Computed values

Pb2ScNbO6 (space group C2/m)
functional: MACE-MPA-0 (machine-learned potential)
remark: without LO-TO splitting
top optical phonon: 744 cm⁻¹

TaCr2C (space group Cmmm)
functional: r²SCAN
remark: without LO-TO splitting
top optical phonon: 719 cm⁻¹